DFT results

We ran DFT (r2SCAN) on Sc6P3Se2S (space group C2/m) and found that its unscreened plasma energy of free electrons is 4.23 eV, its least unscreened plasma energy over polarisations is 3.48 eV, its lowest plasmon is 1.54 eV, its width of clear window above plasmon is 0.00 eV, its sunlight absorbed by an opaque piece is 58 % and its daylight through a 10 nm film is 56 %.
We ran DFT (r2SCAN) on InNiNd (space group P-62m) and found that its unscreened plasma energy of free electrons is 3.36 eV, its least unscreened plasma energy over polarisations is 2.82 eV, its lowest plasmon is 12.82 eV, its sunlight absorbed by an opaque piece is 43 %, its daylight through a 10 nm film is 21 % and its width of hyperbolic range is 0.00 eV.
When AlIn4Mg3Sr2 (space group P-4m2) is calculated with DFT (r2SCAN), the unscreened plasma energy of free electrons is 4.45 eV, the least unscreened plasma energy over polarisations is 2.29 eV, the lowest plasmon is 11.01 eV, the sunlight absorbed by an opaque piece is 39 %, the daylight through a 10 nm film is 17 % and the width of hyperbolic range is 0.00 eV.
When Ag5Pd5Sr2 (space group Pmmm) is calculated with DFT (r2SCAN), the unscreened plasma energy of free electrons is 4.31 eV, the least unscreened plasma energy over polarisations is 3.77 eV, the lowest plasmon is 7.20 eV, the plasmonic quality −ε1/ε2 at 633 nm is 0.23, the sunlight absorbed by an opaque piece is 42 % and the daylight through a 10 nm film is 27 %.